Simulation summary

1. gas-phase reaction Al(CH3)3 + Si(OCH3)(OSiH3)3 → Al(CH3O)(CH3)2 + Si(CH3)(OSiH3)3, second reactant: a molecular model of a methoxy group; surface modeled: silica: ωB97X-D3(BJ) entropy change of the reaction at 298 K and 1 bar -14.8 J/(mol K), ΔZPE of reaction 4.6 kJ mol⁻¹
2. gas-phase dissociative electron attachment e⁻ + AlHMeCl → AlHCl⁻ + CH3: PBE0-D3(BJ)//ωB97X-D3(BJ) (remark: not checked against measurements) thermochemical threshold at 0 K 1.89 eV